Computed values

| crystal | system | functional | remark | standard reduction potential vs SHE [V] |
|---|---|---|---|---|
| 2-electron reduction of [Sb(OH)4(H2O)2]⁺ to [Sb(OH)4]⁻ and 2 H2O in aqueous solution | - | r2SCAN-D4/SMD//B3LYP-D4 with 12 explicit outer waters | the method's mean absolute error on like measurements is 0.30 V | 0.20 |
| aqueous half-reaction [CrO2F3]⁻ + H2O + 3 H⁺ + 3 e⁻ ⇌ [CrF3(OH)(H2O)2]⁻ | - | ωB97M-V/SMD//B3LYP-D4 with no outer waters | this method missed its lab check; the method's mean absolute error on like measurements is 0.49 V | 1.69 |
| the aqueous half-reaction [SnCl(OH)3(H2O)2] + 2 H⁺ + 2 e⁻ ⇌ [SnCl(OH)(H2O)2] + 2 H2O | - | ωB97M-V/SMD//B3LYP-D4 with 12 explicit outer waters | the method's mean absolute error on like measurements is 0.19 V | 0.11 |
| the aqueous half-reaction [SnF(OH)5]²⁻ + 2 H⁺ + 2 e⁻ ⇌ [SnF(OH)3]²⁻ + 2 H2O | - | r2SCAN-D4/SMD//B3LYP-D4 with no outer waters | the same calculation in ωB97M-V/SMD missed its lab check; the method's mean absolute error on like measurements is 0.26 V | -0.21 |
| half-reaction [Mn(OH)2(H2O)4]⁺(aq) + H⁺(aq) + e⁻ → [Mn(OH)(H2O)5]⁺(aq) | - | r2SCAN-D4/SMD//B3LYP-D4 with 12 explicit outer waters | the method's mean absolute error on like measurements is 0.30 V | 0.54 |
| the aqueous half-reaction [CuO(H2O)4]⁺ + e⁻ ⇌ [Cu(OH)2(H2O)3] | - | r2SCAN-D4/SMD//B3LYP-D4 with no outer waters and a literature proton hydration energy | the same calculation in ωB97M-V/SMD missed its lab check; the method's mean absolute error on like measurements is 0.26 V | 1.70 |
| aqueous half-reaction [MoOCl2(OH)2(H2O)]⁻ + H⁺ + e⁻ ⇌ [MoCl2(OH)3(H2O)]⁻ | - | LC-ωPBE-D3(BJ)/SMD//B3LYP-D4 with no outer waters | the same calculation in ωB97M-V/SMD missed its lab check; the method's mean absolute error on like measurements is 0.44 V | 0.01 |
| aqueous half-reaction [Cu(C4H4O6)(H2O)3] + e⁻ ⇌ [Cu(C4H4O6)(H2O)2]⁻ + H2O | ligand, in any protonation state: L-tartrate | ωB97M-V/SMD//B3LYP-D4 with no outer waters and a literature proton hydration energy | this method missed its lab check; the method's mean absolute error on like measurements is 0.49 V | 0.19 |
| [FeCl2(H2O)4]⁺(aq)/[FeCl2(H2O)4](aq) half-cell | - | ωB97M-V/C-PCM//B3LYP-D4 with no outer waters and a literature proton hydration energy | the same calculation in ωB97M-V/SMD missed its lab check | 1.51 |
| half-reaction [MoO(OH)2(H2O)3]⁺(aq) + H⁺(aq) + e⁻ → [Mo(OH)3(H2O)3]⁺(aq) | - | ωB97M-V/C-PCM//B3LYP-D4 with no outer waters | the same calculation in ωB97M-V/SMD missed its lab check | -0.09 |
| aqueous half-reaction [RuF3(H2O)3] + e⁻ ⇌ [RuF3(H2O)3]⁻ | - | PBE0-D3(BJ)/SMD//B3LYP-D4 with 12 explicit outer waters | the method's mean absolute error on like measurements is 0.19 V | -0.49 |
| aqueous half-reaction [MoO3Cl]⁻ + H2O + e⁻ ⇌ [MoO2Cl(OH)2]²⁻ | - | ωB97M-V/C-PCM//B3LYP-D4 with no outer waters and a literature proton hydration energy | the same calculation in ωB97M-V/SMD missed its lab check | -0.76 |